Simulation summary

formula & space group & theory & remark & enthalpy of mixing ΔH$_{mix}$ from the Cmmm end members CdZnO$_{2}$ and CaZnO$_{2}$ [meV per atom] \\
\hline
CaCdZn$_{2}$O$_{4}$ & Amm2, No. 38 & DFT-HSE06 & doubtful: it includes the strain energy of another functional's geometry & -3.234 \\